Simulation summary

r²SCAN gives SnPb₂STe₂ [No. 15] (remark: doubtful) a mean electron effective mass of 0.15 m_e.